Computed values

r²SCAN predicts that Ga_i migration in β-SiC (path: the lowest for long-range travel, charge +3) (remark: a rival form or path lies close; not checked against measurements) has a migration volume (positive if pressure raises the barrier) of 1.9 Å³, a rate of change of the diffusion barrier with equibiaxial tensile strain in the (001) plane of -36 meV/%, a minimum strain derivative of the migration barrier over orientations, uniaxial stress along [110] (tensile strain positive) of -61 meV/% and a largest (most positive) strain coefficient of the migration energy among orientations, under uniaxial tension along [110] of 22 meV/%.